Computed values

PBEsol run on Si: the Si(001) surface with 2 P, 1 Si and 1 H added, structure 5900ea finished: total energy change from the initial state = 0.85 eV